Calculations on SrLaIr (P2₁/m, No. 11) with r²SCAN yield a Drude plasma frequency of 2.34 eV, a square root of the mean-square Fermi velocity of 3.94 ×10⁵ m/s, a ρ_0 × λ of 38.1 ×10⁻¹⁶ Ω m², a ħω_p,min of 1.85 eV, a maximum plasma frequency of 2.62 eV and a resistivity–mean free path product along the best axis of 32.1 ×10⁻¹⁶ Ω m². Calculations on Ca₂MgZn₂ (Cmmm, No. 65) with r²SCAN yield a Drude plasma frequency of 4.86 eV, a square root of the mean-square Fermi velocity of 6.18 ×10⁵ m/s, a ρ_0 × λ of 14.1 ×10⁻¹⁶ Ω m², a ħω_p,min of 3.62 eV, a maximum plasma frequency of 5.48 eV and a resistivity–mean free path product along the best axis of 11.2 ×10⁻¹⁶ Ω m². With r²SCAN, we obtain for Y₂Ru₂Ga₂C (C2/m, No. 12) a Drude plasma frequency of 3.32 eV, a square root of the mean-square Fermi velocity of 4.41 ×10⁵ m/s, a ρ_0 × λ of 20.9 ×10⁻¹⁶ Ω m², a ħω_p,min of 2.12 eV, a maximum plasma frequency of 4.26 eV and a resistivity–mean free path product along the best axis of 13.4 ×10⁻¹⁶ Ω m². With r²SCAN, we obtain for Na3Pd3In2 (P-62m) a Drude plasma frequency of 4.55 eV, a square root of the mean-square Fermi velocity of 6.31 ×10⁵ m/s, a ρ_0 × λ of 16.5 ×10⁻¹⁶ Ω m², a ħω_p,min of 4.12 eV, a maximum plasma frequency of 5.30 eV and a resistivity–mean free path product along the best axis of 11.3 ×10⁻¹⁶ Ω m². With r²SCAN, we obtain for Y₂PtCu₃ (Pmm2, No. 25) a Drude plasma frequency of 4.76 eV, a square root of the mean-square Fermi velocity of 5.18 ×10⁵ m/s, a ρ_0 × λ of 12.3 ×10⁻¹⁶ Ω m², a ħω_p,min of 3.87 eV, a maximum plasma frequency of 5.17 eV and a resistivity–mean free path product along the best axis of 10.5 ×10⁻¹⁶ Ω m². With r²SCAN, we obtain for La₂Pt₄Ga₃As (P-4m2, No. 115) a Drude plasma frequency of 3.99 eV, a square root of the mean-square Fermi velocity of 4.74 ×10⁵ m/s, a ρ_0 × λ of 15.5 ×10⁻¹⁶ Ω m², a ħω_p,min of 1.77 eV, a maximum plasma frequency of 4.73 eV and a resistivity–mean free path product along the best axis of 11.0 ×10⁻¹⁶ Ω m². With r²SCAN, we obtain for LaScMg₆ (P4/mmm, No. 123) a Drude plasma frequency of 3.30 eV, a square root of the mean-square Fermi velocity of 3.28 ×10⁵ m/s, a ρ_0 × λ of 16.8 ×10⁻¹⁶ Ω m², a ħω_p,min of 3.22 eV, a maximum plasma frequency of 3.47 eV and a resistivity–mean free path product along the best axis of 15.9 ×10⁻¹⁶ Ω m². Calculations on Co₆CuP₄ (P-6m2, No. 187) with r²SCAN yield a Drude plasma frequency of 2.01 eV, a square root of the mean-square Fermi velocity of 2.81 ×10⁵ m/s, a ρ_0 × λ of 38.2 ×10⁻¹⁶ Ω m², a ħω_p,min of 1.92 eV, a maximum plasma frequency of 2.18 eV and a resistivity–mean free path product along the best axis of 29.6 ×10⁻¹⁶ Ω m².